First-principles data

P4/mbm RbAlF4 (001) covered by Fd-3m SrPd2 (100) by r²SCAN+rVV10 → shortest distance across the interface 2.47 Å, potential step due to the interface dipole 3.35 eV
Cmcm MgTi2O5 (110) covered by P21/m Nb2Se3 (10-1) by r²SCAN+rVV10 → shortest distance across the interface 2.45 Å, potential step due to the interface dipole 0.09 eV
Fm-3m MgO (100) covered by P63/mmc TiSe (10-10) by r²SCAN+rVV10 → shortest distance across the interface 2.96 Å, potential step due to the interface dipole -0.08 eV
I-42d AgInTe2 (110) covered by P63/mmc Lu (0001) by r²SCAN+rVV10 → shortest distance across the interface 2.87 Å, potential step due to the interface dipole -0.76 eV
I4/mmm Bi2O2Se (101) covered by Fd-3m Si (111) by r²SCAN+rVV10 → shortest distance across the interface 1.66 Å
C2/c ZrMo2O8 (20-1) covered by Pm-3m Ba3SnO (111) by r²SCAN+rVV10 → shortest distance across the interface 2.29 Å, potential step due to the interface dipole -2.95 eV
I-42d CuAlS2 (110) covered by I4/mmm TiAl3 (112) by r²SCAN+rVV10 → shortest distance across the interface 2.35 Å, potential step due to the interface dipole -0.54 eV
I4/mcm W2B(001) on Cmce BaB2Se6(001) by r²SCAN+rVV10 → shortest distance across the interface 2.46 Å, potential step due to the interface dipole 0.78 eV
F-43m BN (110) covered by P63/mmc Ta2AlC (0001) by r²SCAN+rVV10 → shortest distance across the interface 2.10 Å, potential step due to the interface dipole -0.15 eV
P63mc CdS (11-20) covered by Pm-3n Mo3Ga (100) by r²SCAN+rVV10 → shortest distance across the interface 2.38 Å, potential step due to the interface dipole -1.08 eV
R-3m Bi4Se3(0001) on I41/amd TiO2(101) by r²SCAN+rVV10 → shortest distance across the interface 2.91 Å, potential step due to the interface dipole -0.84 eV
P63/mmc SrCuAs (0001) covered by Pmmn Cu3Al (001) by r²SCAN+rVV10 → shortest distance across the interface 3.15 Å, potential step due to the interface dipole 2.47 eV